Computed values

We ran r2SCAN on Sc2ZrB4Bi2 [P-3m1] and found that its mass density is 7.26 g cm⁻³, its cohesive energy Ec is 5.52 eV per atom and its electronic DOS g(EF) is 0.339 per eV per atom.
When LaPaO4 [R-3m, No. 166] is calculated with HSE06, the calculated Eg (direct) is 5.20 eV.
When Ba2Nd2Hg2H [I-4] is calculated with r2SCAN+rVV10, the V/N is 31.1 A^3/atom.
When Hf2Co3Be [R-3m] is calculated with r2SCAN, the V/N is 13.2 A^3/atom.